Cd_Cu in monoclinic Cu2SnTe3 (No. 8) (1 in every 10 substituted) was studied in DFT-LDA (remark: doubtful: it includes the strain energy of another functional's geometry), where its substitution energy E_sub equals -0.03 eV. Within r2SCAN+rVV10, Cd substituting for Ag in CoNiAgCu (Pmm2) (1 in 8) (remark: doubtful: it includes the strain energy of another functional's geometry) is found to have a substitution energy E_sub of -0.36 eV. Cl_S (site 5 of 8) in rhombohedral Nb2S8TaW (No. 160) (1 in every 24 substituted) was studied in r²SCAN (remark: doubtful: it includes the strain energy of another functional's geometry), where its substitution energy E_sub equals -0.58 eV. Within GGA-PBEsol, F_O in cubic K2O3Pb2 (No. 199) (1 in every 12 substituted) is found to have a substitution energy E_sub of -0.68 eV. Ta_Hf (site 2 of 2) in trigonal Hf2N6Ti3Zr (No. 156) (1 in every 8 substituted) was studied in HSE (remark: doubtful: it includes the strain energy of another functional's geometry), where its substitution energy E_sub equals 0.88 eV. Cr_Co in C15 Co2Nb (1 in every 16 substituted) was studied in HSE (remark: doubtful: it includes the strain energy of another functional's geometry), where its substitution energy E_sub equals 0.19 eV. Within SOGGA11, Zn substituting for Mg in CsMg4Bi3 (P4/mmm) (1 in 16) is found to have a substitution energy E_sub of 0.90 eV. Ge_Ga in orthorhombic BGaP2 (No. 26) (1 in every 8 substituted) was studied in HSE, where its substitution energy E_sub equals 1.75 eV. Within r²SCAN, Mo substituting for W in Zr2W2C3 (R-3m) (1 in 8) is found to have a substitution energy E_sub of -0.15 eV. Mo_W in tetragonal Co2FeW (No. 123) (1 in every 8 substituted) was studied in MS-PBEl (remark: doubtful: it includes the strain energy of another functional's geometry), where its substitution energy E_sub equals 0.21 eV. Within r²SCAN, Ag_Pb in rhombohedral O6PbRu2Zr (No. 146) (1 in every 4 substituted) is found to have a substitution energy E_sub of 1.15 eV. Ni_Mn (3-fold site) in orthorhombic B2Mn6Si (No. 71) (1 in every 24 substituted) was studied in HSE (remark: doubtful: it includes the strain energy of another functional's geometry), where its substitution energy E_sub equals -21.45 eV. Within GGA-PBEsol, Ca_Ga (4-fold site) in beta-gallia (1 in every 12 substituted) is found to have a substitution energy E_sub of 0.89 eV. Within AM05, La_Sr in monoclinic O5SrTiV (No. 15) (1 in every 4 substituted) (remark: doubtful: it includes the strain energy of another functional's geometry) is found to have a substitution energy E_sub of -0.36 eV. Within r²SCAN, Cu_Cd in monoclinic CdTe3Zn2 (No. 9) (1 in every 6 substituted) is found to have a substitution energy E_sub of 1.44 eV. Within GGA-PBEsol, Fe_Si in X1-lanthanum monosilicate (1 in every 4 substituted) is found to have a substitution energy E_sub of 5.75 eV. Within r²SCAN, Cl_C in orthorhombic CHf3Sb (No. 63) (1 in every 6 substituted) is found to have a substitution energy E_sub of 1.65 eV. Within r²SCAN, Ge_As (site 1 of 2) in orthorhombic As3In4N (No. 38) (1 in every 12 substituted) is found to have a substitution energy E_sub of 1.36 eV. As_Mg in AlB2-type magnesium diboride (1 in every 18 substituted) was studied in GGA-PBEsol (remark: doubtful), where its substitution energy E_sub equals 2.18 eV. Sn_In (6-fold site) in tetragonal In3S4 (No. 141) (1 in every 12 substituted) was studied in PET-OMat-S (machine-learned potential), where its substitution energy E_sub equals 0.28 eV. Within PET-OMat-S (machine-learned potential), Ga_Al in tetragonal nickel monoaluminide (No. 141) (1 in every 18 substituted) is found to have a substitution energy E_sub of 0.45 eV. Within r2SCAN+rVV10, Ga substituting for Ge (next to 1 S) in Ge2STe (Pmc21) (1 in 16) is found to have a substitution energy E_sub of -0.02 eV. Within r²SCAN, Mg_Ag in tetragonal AgAu5 (No. 123) (1 in every 4 substituted) is found to have a substitution energy E_sub of -1.16 eV. Within PET-OMat-S (machine-learned potential), As_Si (site 13 of 13) in monoclinic CGe2Si13 (No. 8) (1 in every 39 substituted) is found to have a substitution energy E_sub of 0.13 eV.